Simulation summary

1. Ag₂In₂Se₃S [C2], sulfur vacancy (V_S), in the growth that favours it most: r2SCAN+rVV10 with HSE06 band edges formation energy E_f of the defect with charge +2 for a Fermi level at the top of the valence band 1.10 eV, formation energy E_f of the defect with charge 0 for a Fermi level at the top of the valence band 1.49 eV, formation energy E_f of the defect with charge -1 for a Fermi level at the top of the valence band 2.71 eV, formation energy E_f of the defect with charge -2 for a Fermi level at the top of the valence band 4.26 eV
2. Sr₃GeO [Pnma]: r2SCAN+rVV10 with HSE06 band edges p-type limit of E_F − E_V -0.78 eV